DFT results

[r²SCAN] ordered Sc0.125Al0.875N (Cm), substitutional vanadium on the scandium site, ordered alloy: on-site magnetic moment of V in the -1 charge state, integrated over the PAW sphere = 2.31 μ_B
[r²SCAN] Pb2ZrTiO6 (R3m), substitutional vanadium on the lead site, site 3a, first coordination shell 9 × O, average site–O distance 2.77 Å: on-site magnetic moment of V in the -2 charge state, integrated over the PAW sphere = 2.62 μ_B